Task: estimate the ωB97X-D3(BJ) result for gaseous SI⁺ (triplet, cation of: sulfur monoiodide).
Answer: distance between S and I 2.190 angstrom